First-principles data

When Li on Zn's site next to W on In's site in InGaZnO4 (P2/m) (Ga and Zn ordered in rows, charge 0, spin 1, on the In site with 6 O at a mean 2.19 Å, about C1 symmetry, nucleus: Zn with 4 O at 1.96 to 2.03 Å, 3.55 Å from the atom with the most spin) is calculated with HSE06 (remark: sensitive to the k-mesh; the isotropic part lacks core polarization), the isotropic ⁶⁷Zn hyperfine coupling a is 3.08 MHz and the axial ⁶⁷Zn hyperfine coupling b (A∥ = a + 2b) is 0.18 MHz.
We ran DD-PBE0 on HSE06 geometries on N on O's site next to S on O's site in wurtzite ZnO (P63mc) (charge 0, spin 1/2, about Cs symmetry, nucleus: Zn with 3 O at 1.96 Å and 1 S at 2.29 Å, 5.22 Å from the atom with the most spin) (remark: the isotropic part lacks core polarization) and found that its isotropic ⁶⁷Zn hyperfine coupling a is 3.76 MHz and its axial ⁶⁷Zn hyperfine coupling b (A∥ = a + 2b) is 1.42 MHz.